Computed values

orthorhombic Si3C(001) slab in Cmcm, #63, 6.6 Å thin film by DFT-HSE06 -> calculated bandgap 0.00 eV
hexagonal NbIr3 in P6_3/mmc, #194 by DFT-r2SCAN -> calculated bandgap 0.00 eV
rhombohedral NiAuSn6 in R-3, #148 by DFT-PBEsol -> DOS within ~0.2 eV of EF 0.403 states/eV per atom
Ti5Rh4Pt in P4/mmm, (110) surface, 8.2 Å film by WC -> calculated bandgap 0.00 eV
orthorhombic LiGaSeS in I2_12_12_1, #24 by MGGAC -> strong optical absorption onset E_onset at 10 μm⁻¹ 4.444 eV, reflectance at 589 nm 14.67 %, real refractive index (589 nm) 2.241, imaginary refractive index (589 nm) 0.000, real refractive index (193 nm) 2.643, imaginary refractive index (193 nm) 1.376
trigonal ordered Hf0.8Ti0.2S2 in P-3m1, #164, Nb_Ti center, substitution level 1/4 by r2SCAN+D3(BJ) (remark: doubtful) -> substitutional energy 1.04 eV
monoclinic KCl2 in C2/m, #12 by DFT-HSE06 -> atomic volume 33.7 Å^3/atom
orthorhombic Hf5NbRu6(001) slab in Immm, #71, 20.3 Å thin film by PET-MAD-S 1.6 (machine-learned potential) -> surface energy σ 2.36 J/m^2
cubic ordered Hf0.75Zr0.25C in Pm-3m, #221, neutral V_Zr center, 32-atom host supercell, chemical potentials taken from the elemental phases by DFT-HSE06 (remark: doubtful: it includes the strain energy of another functional's geometry) -> formation enthalpy 10.31 eV
Rb2TiBr4I2 in C2/m, (010) surface, 3.7 Å film by DFT-PBEsol -> surface energy σ 0.09 J/m^2
tetragonal TiAu4 in I4/m, #87 by HISS -> DOS within ~0.4 eV of EF 0.439 states/eV per atom
Ga2B5P6Sb in R3m by r2SCAN+D3(BJ)-ATM+SOC -> calculated ε(lowest unoccupied) − ε(highest occupied) 0.104 eV